formula  symmetry  system  functional  remark  result
TiWAl6  No. 12  neutral N at an interstitial site (N_i), 24-atom supercell, elemental reference states  PBE  -  energy of formation 0.21 eV
Pb3SSe2  Immm  (010) surface, 6.0 Å film  PBEsol  -  calculated lowest direct band-gap energy E_dir 1.226 eV
white tin (tin)  -  -  PBE  -  electronic density of states near the Fermi level (within about 0.4 eV) 0.475 states/eV per atom
Tl3ClBr2  No. 187  -  PBEsol  -  lattice parameter a 4.424 angstrom; unit-cell parameter c 11.98 angstrom
tetragonal AGS  -  (110) face, 6.0 Å thin film  PET-OMAD-S (machine-learned potential)  -  surface energy σ 0.42 J/m²
ordered Zn3Ga0.5Al1.5O6  No. 8  -  MACE-MPA-0 (machine-learned potential)  -  formation energy per atom -2.09 eV per atom
ordered PtS0.4Se1.6  No. 1  -  GFN1-xTB (tight binding)  -  electronic density of states near the Fermi level (within about 0.4 eV) 0.294 states/eV per atom
ordered Hg0.25Cd0.75S0.75Se0.25  No. 156  neutral interstitial Cd (Cd_i), 32-atom supercell, elemental reference states  LDA  doubtful: it includes the strain energy of another functional's geometry  energy of formation 0.52 eV